DFT results

the study of a defect (r2SCAN, along one configuration coordinate) gives a calcium-for-lanthanum substitution in hexagonal TaLa₃S₇ [P6₃, no. 173] an acceptor emission bandwidth at RT of 0.37 eV and a Huang-Rhys factor of the defect of 19.1.